Calculated properties

InNi₂Ca (Pmma) by r2SCAN → ρλ figure of merit along the worst transport axis 15.6 ×10⁻¹⁶ Ω m²
In₃Pt₄PdBa₂ (P4̄m2) by r2SCAN → ρλ figure of merit along the worst transport axis 45.0 ×10⁻¹⁶ Ω m²
SnIn₂Pt₉ (P4/mmm) by r2SCAN → ρλ figure of merit along the worst transport axis 17.3 ×10⁻¹⁶ Ω m²
Fe2Al3Si3 (P21/c) by r2SCAN → ρλ figure of merit along the worst transport axis 80.8 ×10⁻¹⁶ Ω m²
RuPu₃Ca₄N₈ (R3̄m) by r2SCAN → ρλ figure of merit along the worst transport axis 454 ×10⁻¹⁶ Ω m², transport spin polarization 100 %
Pt₃Sr₂ (Cmce) by r2SCAN → ρλ figure of merit along the worst transport axis 53.3 ×10⁻¹⁶ Ω m²
Nb₃Ti₃GeSi₂ (P6̄2m) by r2SCAN → ρλ figure of merit along the worst transport axis 31.0 ×10⁻¹⁶ Ω m²
Ta5W4Ir (P4/mmm) by r2SCAN → ρλ figure of merit along the worst transport axis 17.4 ×10⁻¹⁶ Ω m²
Hf2Zr4In3N3 (C2/c) by r2SCAN → ρλ figure of merit along the worst transport axis 20.7 ×10⁻¹⁶ Ω m²
Al₃Au₄MgSr₂ (P4̄m2) by r2SCAN → ρλ figure of merit along the worst transport axis 22.9 ×10⁻¹⁶ Ω m²
MgAg6Zn12 (R-3m) by r2SCAN → ρλ figure of merit along the worst transport axis 17.2 ×10⁻¹⁶ Ω m²
Al₃Mn₄Y₂C₃ (C2/c) by r2SCAN → ρλ figure of merit along the worst transport axis 33.4 ×10⁻¹⁶ Ω m²